Computed values

Compound, Space group, System, Theory, Remark, Result
clean Ru(0001) surface, -, "band of the antisymmetric deformation of CH3 bonded to O (2 modes per cell) at the reacting site before the step OMe* → O* + CH3* (earlier: OMe is adsorbed alone), 1.0 nm² surface cell", r²SCAN+rVV10, not checked against measurements, "infrared intensity (per cell, field normal to the surface) 0.0 km/mol"
reaction Ir(CH2CH)(acac)* → Ir(acac)* + CH2CH* on Ir(100), -, acac: acetylacetonate, RPBE//rev-vdW-DF2, -, activation barrier from the adsorbed reactant 0.55 eV
bare (10-10) face of beta-Si₃N₄, -, "Cl atom (bonded to Si of the surface; one of 2 alike) of reacted AlCl3 (split into AlCl (on N) and 2 × Cl (on Si)), 0.76 nm⁻² coverage", PBEsol ΔSCF on r²SCAN+rVV10 geometries, not checked against measurements; other products may be lower, core-level Cl 2p3/2 binding-energy shift (relative to Cl bonded to Al in gaseous AlCl3) -0.98 eV
C dangling bond with three Si neighbors and an added F atom near the 4H-SiC(11-20)/SiO₂ interface, -, 0.9 Å into the 4H-SiC from interface 2, HISS, "one site in one model; the site was built around H, so may be tight; a lower structure may be missing; the passivant doesn't stay bonded at the defect; the defect moves or rebonds away from this site; its rebonding leaves an atom further out short of a bond; its depth differs with its charge; not checked against measurements", binding energy (positive if bound) relative to a free F atom (Fermi level at the CBM of 4H-SiC) 3.74 eV
a 4-layer stack of BN in Ab Bc Cb Bc stacking, -, "sites lettered from the bottom, anions in capitals", rev-vdW-DF2, not checked against measurements; this method probably binds layers somewhat too strongly, interlayer binding energy (per interface) 21.03 meV/Å²
missing N atom near the interface of a Si₃N₄ film on GaN(1-100), -, "1.6 Å inside the GaN layer from interface no. 2, 4-fold Ga coordination", TASK, one site in one model; shallow levels aren't counted, stable charge with the Fermi level at the VBM of GaN 3 e; stable charge with the Fermi level at the CBM of GaN -1 e
reaction Rh(MeCp)(chd)* → Rh(MeCp)* + chd* on Rh(211) precovered with 1.7 (MeCp) per nm², -, "1.78 nm² cell, chd: 1,3-cyclohexadiene", harmonic transition-state theory on rev-vdW-DF2, "this method missed its lab check on clean surfaces' barriers; an adsorbed state may be short-lived; the layer has a lower arrangement that the search missed; DFT didn't follow the whole path; may be too fast, as any rise to the separated fragments isn't counted", log10 of the forward rate constant in s⁻¹ (200 °C) -3.1; log10 of the forward rate constant in s⁻¹ (300 °C) -0.3; log10 of the forward rate constant in s⁻¹ (400 °C) 1.6
clean rutile TiO₂(110) surface after O → 2 Br exchange at 5.2 O sites per nm², -, 1.15 nm² supercell, r²SCAN+rVV10, "a rebuilt layer, which a real surface needn't reach; sensitive to the slab's thickness", highest occupied level of the slab's upper half (relative to vacuum) -7.50 eV; lowest unoccupied level of the slab's upper half (relative to vacuum) -5.95 eV
orthorhombic (Pca2_1) Hf₀.₅Zr₀.₅O₂(001) ferroelectric capacitor with Mo(110) electrodes at zero bias, -, "N = 8 cation planes, ordered solid solution, bcc Mo coherently strained to the film, abrupt single-domain slab, P measured from cubic Fm-3m fluorite, one monolayer of W in place of the top electrode's first plane, polarized toward the top interface", LDA on r²SCAN+rVV10 geometries, not checked against measurements, out-of-plane electric field in the film (negative if it opposes the polarization) 2.3 MV/cm
orthorhombic zirconium dioxide, No. 29, "polar orthorhombic, shortest axis b and longest a, shear system (001)[100], other five stress components relaxed", DFT-r2SCAN, -, distance between the Zr-O neighbours that the load stretches most (at 7% shear strain) 2.467 Å
gaseous SiMe2(iBu), -, name: isobutyldimethylsilicon, G0W0@ωB97X-D3(BJ)//ωB97X-D3(BJ), not checked against measurements, "binding energy of occupied level 19 (counted from the highest, with levels of like energy grouped) 22.7 eV; binding energy of occupied level 20 (counted from the highest, with levels of like energy grouped) 25.3 eV"
aluminum nitride, -, "N-site As, N↑ − N↓ equivalent to 2 μB at q = +2 and 1 μB at q = +1", HISS, the spin is unsure; this method missed its lab check, transition level above valence band (+2/+1) 0.91 eV; transition level below conduction band (+2/+1) 5.70 eV
HfO₂/SiO₂ bilayer on (110) silicon, -, O atom (bonded to 2 Si at 1.63 to 1.64 Å with an angle of 136°; 5.8 Å from the defect's centre; 1.5 Å into the amorphous SiO2 from the SiO2/HfO2 interface nearest the channel's lower face) at interstitial H (charge +1; 0.2 Å into the amorphous SiO2 from the SiO2/HfO2 interface nearest the channel's lower face) in a stack, DFT-HSE06, one small model of the interface, intrinsic-atomic-orbital (IAO) charge of O (ground state) -0.92 e
B–N bond cleavage in B(NH₂)₂–NHB(NH₂)₂ (cluster model of BN) by aqueous HF, -, "3 added explicit waters, c(etchant) = 1 mol/L, along the associative path", r²SCAN-D4/SMD//B3LYP-D4, this method missed its lab check, Gibbs energy of the product complex relative to the separated reactants (25 °C) -52.8 kJ/mol
zinc(II) oxide, -, "complex of Zn-site Si and Zn-site Ag, charge +2, spin 1/2, about C1 symmetry, nucleus: Ag with 3 O at 2.06 to 2.13 Å, part of the defect and with the most spin", PBEsol on HSE06 geometries, -, net spin on the atom (in its Voronoi cell) 0.309 electrons
α-cristobalite SiO₂(101) with a single-silanol density of 4.9 nm⁻², -, "band of the Si-O stretch of OH bonded to Si (the lower in wavenumber of 2 such; 2 modes per cell) at the reacting site after the step O-SiMe3* + Sn(NMe2)4 → O-Sn(NMe2)3* + SiMe3(NMe2) (earlier: SiMe3(NMe2) binds at O-H and loses NMe2 as HNMe2), 1.6 nm² surface cell", DFT-PBEsol, such values missed their lab check in r2SCAN+rVV10; the product may have lower forms, harmonic wavenumber (intensity-weighted mean) 897 cm-1
interstitial H near the HfO₂–InAs(001) interface (In-terminated InAs), -, "2.1 Å into the InAs from interface 1, the upper cation-terminated (001) face of InAs against HfO2, bonded to 1 As at charge +1, bonded to 1 In at charge -1", TASK, one site in one model; the same calculation in HSE06 missed its lab check, effective correlation energy U (charge 0) -0.55 eV
Hf₀.₅Zr₀.₅O₂ (polar orthorhombic Pca2₁) doped with Sr on 3.12% of the cation sublattice and charge-balanced by vacancies on 1.56% of O sites, -, "epitaxially strained to the (001) plane of the polar phase at -3% biaxial strain, in its own lowest-energy orientation, single Zr₁₆Hf₁₅SrO₆₃ SQS", r²SCAN+rVV10, not checked against measurements, shortest edge of the pseudocubic cell 4.895 Å; middle edge of the pseudocubic cell 5.104 Å; longest edge of the pseudocubic cell 5.319 Å
monoclinic hafnia, No. 14, "complex of Hf-site Y and Hf-site Ta, charge -1, spin 1/2, about C1 symmetry, nucleus: Y with 7 O at 2.17 to 2.36 Å, part of the defect, 3.31 Å from the atom with the most spin", DFT-HSE06, -, net spin on the atom (in its Voronoi cell) 0.000 electrons
formation of SiH₃SiH₂* and H* from Si₂H₆* on the Ni/Si-terminated NiSi(111) slab with Cl preadsorbed at an areal density of 6.9 nm⁻², -, supercell area of 1.16 nm², RPBE//rev-vdW-DF2, the surface itself rearranges; it binds differently on the clean surface; the clean surface's value is doubtful, "energy of the transition state less that on the clean surface, both relative to the gas 0.60 eV"
otherwise H-covered Si(001)-(2×1) with SB steps (rebonded), -, "reaction Cl* + H* → HCl(g) (recombinative desorption) at the two atoms of the upper terrace's last dimer (Ge-Cl and Ge-H), 4.73 nm² supercell", r²SCAN+rVV10, -, zero-point correction to the reaction energy (to the separated products) -0.06 eV
gas-phase dissociative ionization e⁻ + SbH2(OSiMe3) → SbH2⁺ + OSiMe3 + 2 e⁻, -, -, PBE0-D3(BJ)//ωB97X-D3(BJ), not checked against measurements, thermochemical threshold energy at 0 K 12.00 eV
4H-silicon carbide, No. 186, "complex of Si-site vanadium and C-site F, ground-state structure at each charge state q", DFT-r2SCAN, not checked against measurements, transition level above valence band (0/-1) 2.24 eV; pressure coefficient of the transition level's height above the valence band (0/-1) 4 meV/GPa; pressure coefficient of the transition level's depth below the conduction band (0/-1) -1 meV/GPa
tetragonal Os₂Al₃, No. 139, "isolated 1.42 nm thick (001) slab, 10 atomic layers, Al termination top and bottom, bulk-truncated d_12(Al–Os) = 1.26 Å", RPBE on rescaled r²SCAN geometries, this method missed its lab check on elements' work functions, work function 3.18 eV
rhombohedral indium gallium zinc oxide, No. 160, "In-site Sr, ordered host, 1×10²⁰ defects per cm³ in charge state -1, excluding free-carrier scattering", HSE06 (partly with r²SCAN force constants) + T-matrix and Boltzmann transport, "the same calculation in r2SCAN missed its lab check on dopants that give free carriers; the defect's scattering is probably a little low; the real, disordered material conducts heat much less well", mean phonon-defect scattering rate (0.5 THz) 0.0061 ns⁻¹; mean phonon-defect scattering rate (1 THz) 0.086 ns⁻¹; mean phonon-defect scattering rate (1.5 THz) 0.41 ns⁻¹; mean phonon-defect scattering rate (2 THz) 19 ns⁻¹; mean phonon-defect scattering rate (3 THz) 28 ns⁻¹; mean phonon-defect scattering rate (4 THz) 10 ns⁻¹
vitreous Y₂Si₂O₇, -, "one triplet O2 molecule, at one cell's bottleneck, in a ring of 2 Y, 3 Si and 5 O atoms, centred 1.28 Å from the nearest atom of the undisturbed glass, closest contact O to O 2.30 Å", transition-state theory on r²SCAN+rVV10, "not checked against measurements; a learned potential made the glass; bonds of the glass change; the search can miss sites where the gas takes an electron or reacts; the gas is partly an ion, which semilocal DFT favours; a lower path may be missing; uncertain by an order of magnitude or more; a real film may be far more permeable", "log10 of the permeability in mol/(m s Pa) (that cell's, dilute gas, 25 °C) -65.0; log10 of the permeability in mol/(m s Pa) (that cell's, dilute gas, 200 °C) -46.8; log10 of the permeability in mol/(m s Pa) (that cell's, dilute gas, 400 °C) -37.6; log10 of the permeability in mol/(m s Pa) (that cell's, dilute gas, 900 °C) -28.1"
otherwise clean GaAs(110), -, "reaction SH* → S* + H* (decomposition of an adsorbed fragment; the group's H moves to a surface As atom that is bonded to its site) at two bonded surface atoms (Ga-SH and As-H), 1.35 nm² cell", r²SCAN+rVV10, -, Bader charge of the reacting Ga atom at the transition state 0.94 e; Bader charge of the reacting S atom at the transition state -0.80 e; Bader charge of the reacting H atom at the transition state -0.01 e
β-Ga2O3, C2/m, "Ag on Ga's site, charge -1, spin 1/2, on the Ga site with 6 O at a mean 2.00 Å, about C1 symmetry, nucleus: Ga with 4 O at 1.81 to 1.87 Å, 3.29 Å from the atom with the most spin", DD-PBE0 on HSE06 geometries, -, quadrupole coupling eQVzz/h of ⁶⁹Ga -18.5 MHz; net spin on the atom (in its Voronoi cell) 0.001 electrons
fluorine-terminated bixbyite-type In₂O₃(111) with a F surface density of 3.4 nm⁻², -, "ligand transfer F* + Al(CH3)3 → CH3* + AlF(CH3)2, which hands CH3 to a top In atom (originally bonded to 3 O and 3 F; already with 2 CH3 in place of as many F; already 2.7 Å from its original site), 1.78 nm² supercell", RPBE//r²SCAN+rVV10, not checked against measurements; the reagent may bind far more strongly at the surface's O, adsorption energy before reaction (negative if bound) -0.46 eV
indium(III) phosphide, -, "complex of P on the In site and P on the In site, ground-state structure at each charge state q", DFT-HSE06, -, "change in formation energy at a hydrostatic volume change of -1.5% (charge -2, Fermi level at the valence band top) -90 meV; change in formation energy at a hydrostatic volume change of +1.5% (charge -2, Fermi level at the valence band top) 60 meV; change in formation energy at -2% biaxial strain in the (001) plane in the most favourable orientation (charge -2, Fermi level at the valence band top) -594 meV; change in formation energy at +2% biaxial strain in the (001) plane in the most favourable orientation (charge -2, Fermi level at the valence band top) -355 meV; change in formation energy at -1% strain under uniaxial stress along [110] in the most favourable orientation (charge -2, Fermi level at the valence band top) -229 meV; change in formation energy at +1% strain under uniaxial stress along [110] in the most favourable orientation (charge -2, Fermi level at the valence band top) -106 meV"
magnesia, -, "complex of a H interstitial and Mg-site Al, charge 0, Cs symmetry, local vibrational mode: the 3rd highest of 4", PBEsol at r²SCAN's lattice, -, "harmonic wavenumber (78-site cell, one k-point) 1466 cm-1"
amorphous InGaZnO_x (In/Ga/Zn molar ratio 5/1/6), -, "O atom (bonded to 2 In and 2 Zn; 2.96 Å from the defect) at an O vacancy holding two H (charge 0; as two H on metals; the missing O was bonded to 1 In and 2 Zn; nearest metals Zn at 1.9 Å, In at 2.1 Å, Zn at 2.1 Å, Zn at 2.8 Å and Zn at 3.0 Å)", DFT-r2SCAN, such values missed their lab check; a learned potential made the glass; includes a lasting rearrangement of the glass, quadrupole coupling C_Q of ¹⁷O 4.15 MHz; field-gradient asymmetry η 0.88